Computed values

Formula	Method	Remark	Electron barrier [eV]	Hole barrier [eV]
bct In (101) contact to cubic Rb₂PtCl₆ (111)	r2SCAN+rVV10 with HSE06 band edges	this method failed a lab check: a barrier's change between two metals on one substrate	0.576	2.44
monolayer GeSe on a Ru(0001) electrode	r2SCAN+rVV10 with HSE06 band edges	the sheet didn't stay whole; this method failed a lab check: a barrier's change between two contacts, against spectra	0.877	0.993
Cmcm CrB(010) on Pnma GeS(100)	r2SCAN+rVV10 with HSE06 band edges	this method failed a lab check: a barrier's change between two metals on one substrate	0.178	1.51
film of L12 ScRh$_{3}$(100) on cubic ZnS(100), coincidence cell 2	r2SCAN+rVV10 with HSE06 band edges	this method failed a lab check: a barrier's change between two metals on one substrate	1.80	1.61